DFT results

magnesium indium selenide (space group R-3m), neutral Va_Se, Se-rich by r²SCAN+rVV10 -> E_f 1.60 eV